Compound, Space group, Case, Functional, Computed surface gap [eV]
CdI2-type magnesium diiodide, -, "(10-10) face, top layer I, then Mg", r2SCAN+rVV10, 4.08
cubic PdHfF6, Fm-3m, "(100) face, top layer F, then PdHfF4", r²SCAN, 1.71